Relaxed structures from a DFT study of S on Ge's site next to interstitial F in Ge (Fd-3m); at the measured lattice

They can include metastable forms, forms that only their symmetry keeps from distorting, and reference structures, such as a clean host or a free molecule. Many lattices were held, and may come from another functional. Learned potentials proposed many of the starting structures, and made any amorphous part.

A supercell with the defect (1 F, 215 Ge and 1 S atoms, charge +1), relaxed in r2SCAN:
217
Lattice="-16.9712 0.0001 0 -0.0001 16.9732 0 0 0 -16.9735" pbc="T T T"
Ge -16.259 0.714 -16.265
Ge -10.619 0.695 -16.267
Ge -4.955 0.709 -16.266
Ge -13.429 3.526 -16.264
Ge -7.796 3.519 -16.268
Ge -2.13 3.52 -16.258
Ge -16.243 6.339 -16.267
Ge -4.986 6.329 -16.275
Ge -10.605 6.36 -16.266
Ge -13.411 9.193 -16.265
Ge -7.795 9.185 -16.258
Ge -10.6 12.028 -16.265
Ge -4.976 12.043 -16.267
Ge -16.227 12.06 -16.288
Ge -13.435 14.852 -16.258
Ge -7.789 14.859 -16.265
Ge -2.123 14.877 -16.265
Ge -2.378 8.937 -16.008
Ge -12.018 2.114 -14.852
F -3.474 7.841 -14.912
Ge -14.851 10.582 -14.866
Ge -12.015 13.441 -14.857
Ge -0.733 13.436 -14.866
Ge -14.846 16.272 -14.857
Ge -9.2 16.27 -14.852
Ge -6.376 2.115 -14.85
Ge -0.701 2.12 -14.848
Ge -14.835 4.935 -14.846
Ge -9.199 4.939 -14.85
Ge -3.54 4.929 -14.847
Ge -0.615 7.726 -14.799
Ge -12.01 7.772 -14.844
Ge -6.386 7.775 -14.847
Ge -9.194 10.615 -14.848
Ge -3.589 10.7 -14.799
Ge -6.38 13.452 -14.846
Ge -3.544 16.277 -14.844
Ge -13.446 12.034 -13.454
Ge -16.253 14.841 -13.454
Ge -13.432 0.703 -13.435
Ge -7.787 0.702 -13.433
Ge -2.122 0.709 -13.432
Ge -16.259 3.526 -13.426
Ge -10.612 3.527 -13.433
Ge -4.954 3.518 -13.433
Ge -2.112 6.329 -13.401
Ge -13.432 6.359 -13.432
Ge -7.796 6.361 -13.433
Ge -16.243 9.195 -13.411
Ge -10.605 9.193 -13.432
Ge -4.986 9.203 -13.401
Ge -7.788 12.028 -13.426
Ge -2.121 12.044 -13.411
Ge -10.611 14.856 -13.435
Ge -4.956 14.855 -13.432
Ge -14.842 2.115 -12.023
Ge -9.192 2.123 -12.021
Ge -3.537 2.115 -12.011
Ge -12.019 4.946 -12.018
Ge -0.696 4.925 -11.997
Ge -6.362 4.953 -12.025
Ge -14.835 7.774 -12.007
Ge -9.199 7.777 -12.011
Ge -3.541 7.775 -12.002
Ge -12.033 10.605 -12.035
Ge -6.39 10.619 -11.997
Ge -0.716 10.599 -12.014
Ge -14.853 13.434 -12.025
Ge -9.2 13.445 -12.023
Ge -3.541 13.452 -12.007
Ge -12.019 16.268 -12.023
Ge -6.369 16.268 -12.018
Ge -0.71 16.254 -12.034
Ge -16.266 0.699 -10.616
Ge -10.607 0.707 -10.607
Ge -4.954 0.702 -10.599
Ge -13.437 3.532 -10.604
Ge -7.777 3.538 -10.61
Ge -2.12 3.518 -10.591
Ge -16.259 6.354 -10.598
Ge -10.612 6.361 -10.599
Ge -4.954 6.361 -10.591
Ge -13.429 9.192 -10.598
Ge -7.796 9.195 -10.591
Ge -2.13 9.185 -10.592
Ge -16.269 12.018 -10.61
Ge -10.615 12.021 -10.617
Ge -4.961 12.028 -10.599
Ge -7.783 14.85 -10.604
Ge -13.436 14.851 -10.613
Ge -2.123 14.859 -10.598
Ge -12.017 2.124 -9.196
Ge -6.367 2.123 -9.195
Ge -0.705 2.11 -9.182
Ge -9.192 4.948 -9.195
Ge -3.538 4.939 -9.187
Ge -14.842 4.951 -9.187
Ge -12.018 7.78 -9.186
Ge -6.376 7.778 -9.187
Ge -0.701 7.776 -9.192
Ge -14.846 10.612 -9.198
Ge -9.205 10.61 -9.182
Ge -3.54 10.615 -9.192
Ge -12.016 13.442 -9.203
Ge -6.364 13.445 -9.187
Ge -0.704 13.441 -9.198
Ge -14.845 16.272 -9.203
Ge -9.19 16.27 -9.196
Ge -3.535 16.27 -9.186
Ge -13.434 0.712 -7.784
Ge -7.78 0.707 -7.78
Ge -2.12 0.695 -7.767
Ge -16.266 3.544 -7.772
Ge -10.607 3.535 -7.78
Ge -4.954 3.527 -7.774
Ge -13.431 6.362 -7.775
Ge -7.787 6.361 -7.774
Ge -2.122 6.36 -7.782
Ge -16.259 9.192 -7.786
Ge -10.619 9.195 -7.767
Ge -4.955 9.193 -7.782
Ge -13.431 12.026 -7.789
Ge -7.771 12.021 -7.772
Ge -2.123 12.028 -7.786
Ge -16.261 14.857 -7.789
Ge -10.603 14.853 -7.784
Ge -4.953 14.856 -7.775
Ge -14.845 2.13 -6.371
Ge -9.19 2.124 -6.369
Ge -3.535 2.114 -6.368
Ge -6.369 4.946 -6.367
Ge -12.019 4.951 -6.367
Ge -0.71 4.962 -6.353
Ge -14.846 7.784 -6.371
Ge -9.2 7.78 -6.369
Ge -3.544 7.771 -6.376
Ge -12.026 10.621 -6.361
Ge -6.352 10.605 -6.353
Ge -0.704 10.611 -6.382
Ge -9.184 13.442 -6.37
Ge -3.531 13.441 -6.371
Ge -14.835 13.452 -6.383
Ge -12.012 16.275 -6.374
Ge -6.364 16.268 -6.367
Ge -0.695 16.261 -6.361
Ge -16.261 0.717 -4.956
Ge -10.603 0.712 -4.952
Ge -4.952 0.703 -4.955
Ge -13.436 3.54 -4.95
Ge -2.123 3.526 -4.957
Ge -10.611 6.363 -4.955
Ge -4.956 6.359 -4.954
Ge -13.435 9.186 -4.951
Ge -7.789 9.192 -4.957
Ge -2.123 9.193 -4.976
Ge -16.255 12.032 -4.983
Ge -10.597 12.026 -4.956
Ge -13.427 14.861 -4.96
Ge -7.774 14.851 -4.95
Ge -2.13 14.852 -4.951
Ge -7.783 3.532 -4.949
Ge -16.253 6.381 -4.94
Ge -4.934 12.034 -4.94
Ge -3.541 4.935 -3.551
Ge -6.38 7.774 -3.551
Ge -14.827 10.656 -3.559
Ge -12.003 13.452 -3.551
Ge -0.66 13.46 -3.559
Ge -14.835 16.284 -3.551
Ge -12.016 2.13 -3.541
Ge -6.364 2.115 -3.544
Ge -0.704 2.126 -3.54
Ge -14.853 4.953 -3.532
Ge -9.2 4.951 -3.544
Ge -12.015 7.785 -3.54
Ge -0.733 7.793 -3.535
Ge -9.188 10.612 -3.54
Ge -3.522 10.582 -3.535
Ge -6.362 13.434 -3.532
Ge -9.184 16.272 -3.541
Ge -3.531 16.272 -3.54
Ge -16.227 9.215 -2.159
Ge -2.1 12.06 -2.159
Ge -13.431 0.717 -2.125
Ge -7.77 0.699 -2.12
Ge -2.123 0.714 -2.127
Ge -16.269 3.538 -2.117
Ge -10.615 3.544 -2.12
Ge -4.961 3.526 -2.127
Ge -2.121 6.339 -2.142
Ge -13.446 6.382 -2.133
Ge -7.788 6.354 -2.126
Ge -10.6 9.192 -2.127
Ge -4.976 9.195 -2.142
Ge -13.403 12.032 -2.131
Ge -7.776 12.018 -2.116
Ge -4.934 14.841 -2.133
Ge -16.255 14.884 -2.131
Ge -10.597 14.857 -2.125
Ge -3.588 7.727 -0.798
S -0.646 10.67 -0.769
Ge -14.827 13.46 -0.755
Ge -14.846 2.126 -0.711
Ge -9.205 2.11 -0.709
Ge -3.54 2.12 -0.713
Ge -6.39 4.925 -0.718
Ge -0.716 4.942 -0.698
Ge -12.033 4.962 -0.704
Ge -14.851 7.793 -0.681
Ge -9.195 7.776 -0.713
Ge -12.004 10.611 -0.71
Ge -6.373 10.599 -0.698
Ge -9.188 13.441 -0.711
Ge -3.522 13.436 -0.681
Ge -12.026 16.261 -0.72
Ge -6.352 16.254 -0.704
Ge -0.704 16.283 -0.71
